Relaxed structures from a DFT study of P on As's site at the As core of the 90° Shockley partial in GaAs (F-43m)

They can include metastable forms and reference structures, such as a clean host or a free molecule. Learned potentials proposed many of the starting structures, and made any amorphous part.

The defect in the dipole's cell (As287Ga288P, charge -3, net moment 1 μB), relaxed in r2SCAN:
576
Lattice="19.6274 -19.6999 0.0151 21.968 19.6999 -0.0305 0 0 16.0337" pbc="T T T"
As 20.426 -16.829 0.027
Ga 22.714 -15.996 0.02
As 15.668 -13.55 0.015
As 22.62 -13.537 0.013
Ga 17.987 -12.724 0.016
As 10.98 -10.266 0.018
As 17.966 -10.259 0.011
As 24.881 -10.227 0.001
Ga 20.286 -9.438 0.009
As 20.331 -6.978 0.009
As 27.215 -6.972 -0.002
Ga 29.523 -6.173 0.011
Ga 8.601 -6.121 0.016
Ga 15.703 -6.148 0.003
Ga 22.652 -6.148 0.006
As 8.51 -3.662 0.019
As 15.833 -3.69 -0.001
As 22.785 -3.69 0.007
As 29.584 -3.722 0.003
Ga 3.826 -2.868 0.021
Ga 18.194 -2.874 0.006
Ga 25.116 -2.854 0.001
As 18.531 -0.429 0.006
Ga 20.856 0.414 -0.003
As 35.417 2.8 0.017
As 21.134 2.866 -0.003
As 14.352 3.002 -0.01
Ga 23.468 3.701 -0.009
Ga 37.729 3.684 0.005
Ga 16.634 3.752 -0.002
As 30.604 6.085 0.006
As 16.706 6.185 -0.005
As 23.578 6.159 -0.007
Ga 32.939 6.937 -0.004
Ga 19.002 6.988 -0.006
Ga 25.91 6.975 -0.008
As 12.13 9.43 -0.015
As 19.027 9.43 -0.008
As 25.947 9.438 -0.009
Ga 14.439 10.2 -0.004
Ga 21.324 10.26 -0.009
Ga 28.274 10.261 -0.008
As 14.424 12.625 0.011
As 21.293 12.711 -0.011
As 28.25 12.726 -0.014
Ga 23.592 13.54 -0.012
As 23.494 15.993 -0.013
Ga 18.873 16.792 -0.026
Ga 31.91 -3.006 0.133
As 3.485 -0.415 0.097
Ga 1.152 0.415 0.055
Ga 7.914 0.4 0.061
Ga 30.633 3.585 0.078
Ga 13.879 0.619 0.274
As 32.479 -0.611 0.532
Ga 11.639 0.612 1.307
As 34.738 -0.638 1.741
Ga 12.18 -6.059 1.945
As 12.243 -3.574 1.854
As 10.962 2.934 1.897
Ga 8.7 7.028 1.947
As 16.958 -16.839 2.032
Ga 19.26 -16 2.031
As 19.157 -13.544 2.02
As 26.043 -13.497 1.991
Ga 14.447 -12.78 2.02
Ga 21.463 -12.717 2.015
As 14.457 -10.286 2.011
As 21.44 -10.26 2.011
As 28.306 -10.241 1.989
Ga 16.79 -9.45 2.017
Ga 30.611 -9.473 2.003
Ga 9.819 -9.403 2.026
Ga 23.744 -9.42 2.009
As 16.84 -6.977 2.021
As 23.787 -6.968 2.008
As 30.608 -7.046 2.014
As 9.832 -6.906 2.016
Ga 19.178 -6.159 2.014
Ga 26.098 -6.141 2.003
As 5.037 -3.673 2.032
As 19.313 -3.698 2.02
As 26.217 -3.687 2.005
Ga 35.129 -3.052 1.97
Ga 21.656 -2.861 2.007
Ga 28.539 -2.876 2.024
Ga 14.684 -2.815 1.981
As 21.977 -0.413 1.996
As 28.893 -0.427 2.003
Ga 17.493 0.407 2.032
Ga 24.346 0.419 1.957
Ga 39.28 0.405 2.006
As 4.237 2.873 2.008
As 17.709 2.866 2.002
As 24.626 2.872 1.983
Ga 34.056 3.51 2.01
Ga 20.015 3.695 2.004
Ga 26.998 3.67 1.98
Ga 6.488 3.761 1.966
Ga 13.205 3.824 1.968
As 34.082 6.034 1.994
As 27.081 6.143 1.985
As 13.266 6.242 1.997
As 20.124 6.15 2
Ga 15.573 6.985 2.001
Ga 22.435 6.982 1.999
Ga 29.43 6.955 2
As 15.584 9.415 2.006
As 22.474 9.439 1.998
As 29.458 9.439 1.993
Ga 17.875 10.234 1.996
Ga 24.789 10.268 1.997
As 17.843 12.674 1.99
As 24.768 12.728 1.996
Ga 20.123 13.519 1.991
Ga 27.085 13.565 1.999
As 20.022 15.967 1.984
Ga 22.295 16.811 1.985
As 21.979 19.267 1.999
Ga 32.918 -6.328 2.052
As 32.897 -3.928 2.124
Ga 7.355 -2.794 2.068
As 15.204 -0.403 2.06
Ga 4.668 0.425 2.083
P 31.672 2.793 2.08
As 7.05 -0.338 2.211
Ga 31.207 0.432 2.317
As 11.753 -0.363 3.635
Ga 11.194 -2.754 3.914
As 38.091 -0.452 3.945
Ga 9.853 3.809 3.926
As 9.843 6.24 3.94
As 20.431 -16.831 4.029
Ga 22.721 -15.994 4.028
As 15.641 -13.589 4.022
As 22.617 -13.539 4.018
Ga 17.965 -12.748 4.022
Ga 24.908 -12.703 4.01
As 10.978 -10.284 4.024
As 17.957 -10.282 4.016
As 24.879 -10.252 4.009
Ga 20.278 -9.451 4.014
Ga 13.296 -9.41 4.007
Ga 27.177 -9.427 3.999
As 20.33 -6.991 4.012
As 27.2 -6.985 4.008
As 13.323 -6.915 3.984
Ga 29.507 -6.196 4.019
Ga 15.677 -6.122 4.022
Ga 22.647 -6.15 4.009
Ga 8.678 -6.01 4.027
As 29.571 -3.759 4.03
As 36.25 -3.792 4.008
As 15.777 -3.653 4.032
As 22.78 -3.695 4.006
As 8.707 -3.5 4.033
Ga 3.791 -2.88 4.023
Ga 18.16 -2.858 4.018
Ga 25.105 -2.859 4.005
As 3.451 -0.424 4.027
As 25.395 -0.41 3.988
Ga 35.647 0.292 3.978
Ga 1.125 0.41 4.017
Ga 14.051 0.395 4.048
Ga 20.858 0.413 4.022
Ga 27.728 0.424 3.977
As 35.335 2.759 3.993
As 14.279 2.87 3.956
As 21.147 2.865 4.002
As 28.129 2.863 4
As 7.571 3 3.994
Ga 30.544 3.635 4.02
Ga 37.674 3.639 3.991
Ga 16.576 3.682 4
Ga 23.483 3.696 3.995
As 16.679 6.136 4.006
As 30.573 6.115 4.015
As 23.593 6.159 3.997
Ga 32.926 6.912 4.005
Ga 12.134 7.028 3.998
Ga 18.98 6.961 4.004
Ga 25.927 6.982 3.993
As 19.011 9.412 4.003
As 12.129 9.451 4.001
As 25.97 9.454 3.995
Ga 14.444 10.197 4.019
Ga 21.31 10.247 4.001
Ga 28.303 10.295 3.999
As 14.429 12.613 4.041
As 21.276 12.7 3.999
As 28.311 12.781 3.995
Ga 16.696 13.475 3.998
Ga 23.575 13.529 3.996
As 23.466 15.982 3.993
Ga 18.858 16.806 3.982
Ga 31.852 -2.927 4.108
As 18.51 -0.413 4.076
As 32.299 -0.549 4.238
Ga 8.081 0.613 4.295
Ga 10.316 0.606 5.331
As 10.939 2.931 5.907
As 16.927 -16.854 6.022
Ga 19.238 -16.017 6.025
As 19.145 -13.556 6.025
As 26.04 -13.498 6.026
Ga 14.436 -12.785 6.022
Ga 21.454 -12.728 6.022
As 14.455 -10.293 6.006
As 21.43 -10.268 6.019
As 28.307 -10.249 5.998
Ga 16.787 -9.461 6.017
Ga 30.608 -9.461 6.015
Ga 9.817 -9.412 6.027
Ga 23.734 -9.428 6.01
As 16.843 -6.992 6.01
As 23.771 -6.976 6.014
As 30.608 -7.038 6.022
As 9.83 -6.915 6.028
Ga 19.178 -6.169 6.013
Ga 26.08 -6.151 6.011
Ga 12.175 -6.065 6.008
As 5.01 -3.704 6.015
As 19.313 -3.711 6.008
As 26.183 -3.702 6.016
As 12.231 -3.574 6.006
Ga 35.132 -2.967 6.025
Ga 21.652 -2.873 6.007
Ga 28.494 -2.885 6.024
Ga 7.314 -2.815 6.015
As 34.724 -0.582 6.033
As 21.968 -0.425 6.012
As 28.759 -0.442 5.999
Ga 24.289 0.429 5.994
Ga 39.226 0.384 5.971
As 31.643 2.733 6.043
As 4.23 2.876 6.018
As 17.69 2.859 6.01
As 24.61 2.877 6.006
Ga 34.08 3.485 6.028
Ga 13.23 3.721 5.97
Ga 20.01 3.68 6.004
Ga 26.973 3.695 6.007
Ga 6.492 3.761 6.021
As 34.079 6.019 6.006
As 20.122 6.139 6.006
As 13.255 6.17 5.987
As 27.068 6.16 6.008
Ga 8.704 7.014 5.96
Ga 15.555 6.964 6.011
Ga 22.436 6.969 6.002
Ga 29.418 6.957 6.024
As 15.575 9.401 6.026
As 22.471 9.427 6.002
As 29.454 9.44 6.009
Ga 17.868 10.232 6.008
Ga 24.787 10.252 6
As 17.835 12.674 6.01
As 24.757 12.711 5.996
Ga 20.115 13.526 6.001
Ga 27.072 13.542 5.994
As 20.013 15.977 5.995
Ga 22.289 16.82 5.995
As 21.976 19.277 5.988
Ga 32.908 -6.275 6.052
As 32.895 -3.874 6.088
Ga 14.64 -2.788 6.058
As 6.761 -0.403 6.095
Ga 4.481 0.412 6.058
Ga 17.317 0.413 6.074
As 14.924 -0.335 6.2
Ga 31.118 0.259 6.162
As 10.206 -0.389 7.637
Ga 10.82 -2.779 7.913
Ga 9.868 3.78 7.927
As 20.419 -16.835 8.029
Ga 22.707 -16.001 8.029
As 15.648 -13.573 8.027
As 22.614 -13.543 8.025
Ga 17.968 -12.738 8.028
Ga 24.895 -12.678 8.017
As 10.974 -10.286 8.033
As 17.955 -10.272 8.025
As 24.872 -10.237 8.016
Ga 13.302 -9.443 8.012
Ga 20.275 -9.448 8.022
Ga 27.175 -9.429 8.001
As 13.351 -6.962 7.989
As 20.317 -6.988 8.024
As 27.194 -6.99 8.011
Ga 15.698 -6.154 8.017
Ga 22.635 -6.157 8.019
Ga 29.497 -6.197 8.021
Ga 8.601 -6.123 8.032
As 29.559 -3.765 8.021
As 36.234 -3.788 8.043
As 8.511 -3.664 8.035
As 15.83 -3.695 8.013
As 22.754 -3.701 8.021
Ga 3.82 -2.869 8.031
Ga 18.19 -2.879 8.018
Ga 25.073 -2.864 8.013
As 38.185 -0.452 8.003
As 18.526 -0.433 8.018
As 25.342 -0.414 8.015
Ga 1.127 0.407 8.042
Ga 20.849 0.412 8.006
Ga 27.671 0.412 7.98
As 35.383 2.75 8.012
As 7.626 2.882 8.001
As 21.136 2.862 8.014
As 28.102 2.851 8.02
As 14.356 3.002 8.008
Ga 30.514 3.61 8.049
Ga 16.64 3.749 8.016
Ga 23.471 3.696 8.015
Ga 37.686 3.657 8
As 30.57 6.099 8.035
As 9.837 6.214 7.96
As 16.709 6.183 8.017
As 23.581 6.154 8.013
Ga 32.921 6.908 8.01
Ga 12.135 6.997 7.987
Ga 19.005 6.987 8.011
Ga 25.912 6.972 8.018
As 12.132 9.426 7.993
As 19.026 9.432 8.011
As 25.948 9.434 8.012
Ga 14.431 10.222 8.027
Ga 21.324 10.26 8.006
Ga 28.276 10.252 8.018
As 21.288 12.711 8.002
As 28.252 12.719 8.006
Ga 16.686 13.485 8.018
Ga 23.588 13.539 8.001
As 23.488 15.992 7.994
Ga 18.849 16.798 8.003
Ga 31.842 -2.937 8.085
As 3.469 -0.417 8.098
Ga 35.81 0.28 8.057
Ga 7.916 0.399 8.075
As 14.405 12.651 8.053
As 32.234 -0.558 8.157
Ga 13.885 0.619 8.289
Ga 11.643 0.612 9.323
As 12.243 -3.576 9.87
As 10.964 2.935 9.913
As 16.957 -16.841 10.025
Ga 19.256 -16.004 10.032
As 19.156 -13.546 10.029
As 26.043 -13.5 10.005
Ga 14.45 -12.774 10.034
Ga 21.46 -12.723 10.027
As 14.459 -10.283 10.025
As 21.432 -10.267 10.024
As 28.309 -10.243 10.001
Ga 30.621 -9.479 10.01
Ga 9.818 -9.408 10.04
Ga 16.79 -9.449 10.032
Ga 23.734 -9.432 10.023
As 30.619 -7.056 10.01
As 16.836 -6.977 10.037
As 23.767 -6.982 10.022
As 9.832 -6.91 10.031
Ga 19.173 -6.162 10.031
Ga 26.075 -6.165 10.014
Ga 12.179 -6.062 9.959
As 5.037 -3.673 10.043
As 19.3 -3.702 10.039
As 26.167 -3.715 10.014
Ga 21.638 -2.866 10.028
Ga 28.474 -2.908 10.009
Ga 35.133 -2.871 10.04
Ga 14.685 -2.816 9.998
As 28.737 -0.46 9.968
As 34.646 -0.499 10.026
As 21.914 -0.415 10.038
Ga 24.248 0.428 10.02
Ga 39.303 0.403 9.989
As 4.232 2.872 10.019
As 17.713 2.86 10.02
As 24.607 2.873 10.027
Ga 34.137 3.51 10.021
Ga 20.018 3.69 10.024
Ga 26.981 3.68 10.037
Ga 6.485 3.758 9.979
Ga 13.206 3.825 9.984
As 34.09 6.034 10.011
As 20.128 6.145 10.016
As 27.073 6.148 10.027
As 13.266 6.244 10.013
Ga 29.429 6.936 10.05
Ga 8.701 7.026 9.96
Ga 15.572 6.989 10.019
Ga 22.437 6.98 10.018
As 15.582 9.422 10.026
As 22.476 9.438 10.013
As 29.459 9.427 10.026
Ga 17.876 10.238 10.017
Ga 24.79 10.269 10.015
As 17.843 12.677 10.016
As 24.768 12.729 10.009
Ga 20.124 13.522 10.007
Ga 27.086 13.565 10.014
As 20.026 15.968 9.998
Ga 22.298 16.81 9.997
As 21.996 19.266 10.002
Ga 32.896 -6.215 10.075
As 32.88 -3.79 10.124
Ga 7.354 -2.793 10.081
As 15.206 -0.404 10.079
Ga 4.662 0.424 10.085
Ga 17.497 0.403 10.051
As 31.692 2.726 10.066
As 7.045 -0.337 10.221
Ga 31.11 0.279 10.152
As 11.753 -0.363 11.651
Ga 11.194 -2.755 11.93
Ga 35.923 0.367 11.871
Ga 9.852 3.811 11.942
As 20.425 -16.83 12.04
Ga 22.716 -15.999 12.041
As 15.676 -13.552 12.033
As 22.612 -13.546 12.032
Ga 17.99 -12.726 12.034
Ga 24.902 -12.717 12.024
As 10.979 -10.279 12.04
As 17.969 -10.265 12.032
As 24.866 -10.27 12.024
Ga 27.162 -9.463 12.011
Ga 13.3 -9.404 12.021
Ga 20.286 -9.444 12.03
As 20.329 -6.987 12.03
As 27.166 -7.032 12.018
As 13.323 -6.911 12
Ga 29.477 -6.302 12.012
Ga 22.644 -6.153 12.026
Ga 15.679 -6.12 12.04
Ga 8.678 -6.01 12.042
As 29.482 -3.894 11.997
As 36.262 -3.766 12.019
As 22.766 -3.7 12.027
As 8.706 -3.499 12.048
Ga 3.797 -2.878 12.036
Ga 18.159 -2.858 12.042
Ga 25.085 -2.871 12.019
As 3.464 -0.421 12.038
As 25.35 -0.421 12.019
As 38.259 -0.436 12.009
Ga 1.143 0.416 12.021
Ga 27.674 0.379 11.962
As 28.146 2.818 12.038
As 35.436 2.815 12.015
As 14.277 2.87 11.973
As 21.142 2.866 12.031
As 7.569 3.003 12.009
Ga 16.575 3.678 12.016
Ga 23.476 3.703 12.03
Ga 37.738 3.685 12
As 16.679 6.131 12.018
As 9.844 6.243 11.957
As 23.59 6.165 12.023
Ga 32.938 6.918 12.015
Ga 12.135 7.033 12.015
Ga 18.981 6.955 12.018
Ga 25.922 6.992 12.024
As 19.016 9.404 12.015
As 12.131 9.458 12.017
As 25.969 9.461 12.019
Ga 14.439 10.226 12.028
Ga 21.312 10.246 12.016
Ga 28.304 10.297 12.022
As 14.423 12.654 12.04
As 21.283 12.699 12.01
As 28.311 12.783 12.014
Ga 16.7 13.497 12.018
Ga 23.58 13.531 12.011
As 23.474 15.984 12.005
Ga 18.883 16.808 12.005
As 15.776 -3.651 12.051
Ga 31.715 -3.022 12.144
As 18.497 -0.413 12.108
Ga 14.05 0.394 12.065
Ga 20.839 0.415 12.071
Ga 30.59 3.553 12.091
As 30.597 6.062 12.062
Ga 8.076 0.615 12.308
As 31.233 -0.62 12.582
Ga 10.312 0.605 13.346
As 28.954 -0.591 13.798
As 34.914 -0.467 13.901
As 10.936 2.931 13.923
As 19.158 -13.544 14.043
As 26.04 -13.497 14.044
Ga 14.498 -12.721 14.035
Ga 21.463 -12.723 14.041
As 21.433 -10.266 14.037
As 14.482 -10.247 14.024
As 28.312 -10.246 14.016
Ga 30.615 -9.458 14.039
Ga 9.818 -9.407 14.042
Ga 16.811 -9.434 14.034
Ga 23.735 -9.434 14.028
As 16.855 -6.972 14.03
As 23.768 -6.984 14.031
As 30.615 -7.031 14.041
As 9.83 -6.911 14.044
Ga 19.19 -6.157 14.034
Ga 26.077 -6.179 14.026
Ga 12.176 -6.062 14.025
As 5.011 -3.698 14.033
As 19.322 -3.702 14.032
As 26.162 -3.734 14.027
As 12.229 -3.572 14.023
Ga 28.472 -2.983 13.988
Ga 21.662 -2.867 14.036
Ga 35.117 -2.93 14.002
Ga 7.315 -2.813 14.032
As 21.987 -0.42 14.049
Ga 24.317 0.429 14.041
Ga 39.349 0.419 14.005
As 4.226 2.878 14.036
As 17.684 2.859 14.03
As 24.626 2.878 14.032
Ga 13.226 3.723 13.987
Ga 20.002 3.682 14.026
Ga 26.997 3.686 14.019
Ga 34.249 3.655 14.035
Ga 6.489 3.761 14.039
As 20.118 6.14 14.024
As 34.15 6.13 14.023
As 13.252 6.172 14.005
As 27.077 6.153 14.026
Ga 29.431 6.945 14.04
Ga 8.705 7.016 13.979
Ga 15.554 6.963 14.019
Ga 22.429 6.975 14.022
As 15.577 9.4 14.024
As 22.47 9.432 14.02
As 29.459 9.433 14.027
Ga 17.874 10.22 14.016
Ga 24.784 10.26 14.019
As 17.853 12.66 14.007
As 24.758 12.717 14.014
Ga 20.131 13.521 14.016
Ga 27.072 13.549 14.009
As 20.039 15.972 14.009
Ga 22.313 16.819 14.015
As 22.054 19.282 14.023
As 16.955 -16.833 14.051
Ga 19.259 -16.003 14.05
Ga 32.918 -6.263 14.064
As 32.891 -3.837 14.101
Ga 14.639 -2.787 14.078
As 6.761 -0.401 14.113
Ga 4.481 0.415 14.079
Ga 17.308 0.414 14.101
As 31.92 2.786 14.122
As 14.917 -0.335 14.221
Ga 32.644 0.39 14.294
As 10.203 -0.388 15.654
Ga 10.819 -2.777 15.931
Ga 35.951 0.359 15.918
Ga 9.866 3.78 15.944
Ga 24.901 -12.671 16.036
Ga 13.312 -9.43 16.033
Ga 27.186 -9.417 16.021
As 13.355 -6.953 16.009
As 36.259 -3.804 15.99
As 25.527 -0.415 15.982
As 38.264 -0.444 16.004
Ga 27.948 0.407 15.958
As 7.624 2.883 16.019
As 28.205 2.856 16.003
As 9.836 6.215 15.979
Ga 12.133 6.999 16.008
Ga 16.705 13.461 16.004
